First-principles data

Crystal	Space group	System	Functional	Remark	Calculated largest eigenvalue gap in the neighborhood of the Fermi level [eV]	Calculated energy gap between occupied and unoccupied states [eV]
PbZnS2	P3m1	Se substituting for S (site 4 of 4), 1 in 16	AK13	-	0.769	0.769
monoclinic MoW5S3Te9	Cm	far pair	B3LYP	doubtful	0.968	0.968
Cs2RbInI4	P2/m	Hg substituting for In, 1 in 4	r2SCAN	-	2.431	0.406
triclinic Sn2WMo2S10	P1	neutral antisite tungsten on the molybdenum sublattice, 30-atom cell	HSE06	-	0.758	0.758